DFT results

## KRhSe2 in R-3m, +2% uniaxial strain along [0001], other dimensions held
MVS results
m_h* (harmonic average over directions): 1.326 m0